Computed values

compound; space group; functional; colour CIELAB (L*); colour CIELAB (a*); colour CIELAB (b*); colour CIELAB (C*)
tetragonal Ba2Pt3AuSb4; P-4m2, tetragonal; r2SCAN+rVV10; 73; 2; 2; 3